* AlN with 8.33% cation-site Sc doping in the layered-hexagonal (h-BN-type) phase, layers held planar, on a wurtzite-phase (0001) template at +1% epitaxial strain, single quasirandom Al44Sc4N48 supercell: r²SCAN+rVV10 (remark: the same calculation in HSE06 missed its lab check) calculated band gap (counting any defect levels) 3.00 eV
* tetragonal P42/nmc ZrO2 with Co substituting 9.38% of the cation sites and charge-compensating vacancies on 4.69% of the O sites, 0 GPa, Zr29Co3O61 quasirandom supercell, single configuration: DFT-HSE06 (remark: not checked against measurements; the tetragonal cell is distorted, and is tetragonal only on average) calculated band gap (counting any defect levels) 4.33 eV
* scandium and tungsten co-doped HfO2, monoclinic P21/c polymorph, 6.25% and 3.12% of cation sites respectively, 0 GPa, Hf29Sc2WO64 quasirandom supercell, single configuration: DFT-HSE06 (remark: not checked against measurements) calculated band gap (counting any defect levels) 3.92 eV
* Lu/Nb co-substituted Pca2₁ HfO2 (Lu on 6.25% of cation sites, Nb on 6.25% of cation sites), 0 GPa, Hf28Lu2Nb2O64 quasirandom supercell, single configuration: HSE06 on r²SCAN+rVV10 geometries (remark: not checked against measurements) calculated band gap (counting any defect levels) 4.67 eV